First-principles data

We ran LAK on r2SCAN geometries on a Zn atom (bonded to 5 O at 2.01 to 2.17 Å) in amorphous gallium zinc oxide with an atomic Ga:Zn ratio of 5:1 (pristine structure from quench run 4) (remark: such values missed their lab check; a learned potential made the glass) and found that its quadrupole coupling C_Q of ⁶⁷Zn is 15.2 MHz.
We ran HSE06-D3(BJ)//r2SCAN+rVV10 on the etch step (*O)SiF3 + ClF3(g) → *OClF2 + SiF4(g) (ClF3 breaking the last Si-O back bond; once the site has reacted with 1 HF) on α-quartz SiO2(0001) with a surface F density of 9.7 nm⁻² (simulation box with 1.44 nm² in-plane area) (remark: one edge is a state of the slab's back) and found that its calculated gap of the thin slab with its surface states (before the step) is 7.73 eV, its highest occupied level of the slab (before the step, relative to vacuum) is -10.20 eV, its lowest unoccupied level of the slab (before the step, relative to vacuum) is -2.46 eV, its calculated gap of the thin slab with its surface states (after the step, with any gaseous product gone) is 5.06 eV, its highest occupied level of the slab (after the step, with any gaseous product gone, relative to vacuum) is -10.04 eV and its lowest unoccupied level of the slab (after the step, with any gaseous product gone, relative to vacuum) is -4.98 eV.
When a complex of a Ga vacancy defect and a B dopant on a Ga site in wurtzite gallium nitride (charge 0, C1 symmetry, local vibrational mode: the highest of 6) is calculated with HSE06 at r2SCAN's lattice (remark: the ground state's spin is unsure), the harmonic wavenumber is 823 cm-1.
We ran PBEsol on HSE06 geometries on a Cu dopant on a Ge site in argutite (germanium dioxide) (charge -2, spin 1/2, about C2h symmetry, nucleus: O with 3 Ge at 1.87 to 1.90 Å, 4.44 Å from the atom with the most spin, mean of 4 alike) and found that its isotropic ¹⁷O hyperfine coupling a is 0.04 MHz, its axial ¹⁷O hyperfine coupling b (A∥ = a + 2b) is -1.04 MHz, its quadrupole coupling eQVzz/h of ¹⁷O is 7.93 MHz and its net spin on the atom (in its Voronoi cell) is 0.005 electrons.